First-principles data

| Crystal | Space group | Case | Functional | Remark | Heat of formation [eV atom⁻¹] |
|---|---|---|---|---|---|
| KYHf2O6 | P4/mmm | - | PBEsol | - | -3.2 |
| Cd8SSe4Te3 | P3m1 | - | rSCAN | doubtful: it includes the strain energy of another functional's geometry | -0.7 |
| Pb2ZrNbO6 | P4/mmm | initialized in the P4/mmm phase | SevenNet-0 (machine-learned potential) | - | -2.2 |
| LiFeHf2O6 | R3 | - | PBE | - | -2.6 |
| Nb8Ni2SiSb | P422 | - | RPBE | doubtful: it includes the strain energy of another functional's geometry | -0.2 |
| ScGaN2 | Pmmn | - | PET-OMat-S (machine-learned potential) | - | -1.0 |
| Mg2PbSnS4 | Cmmm | - | PBEsol | - | -0.9 |
| CsCuVN2 | P-4m2 | - | PET-OMat-S (machine-learned potential) | - | -0.2 |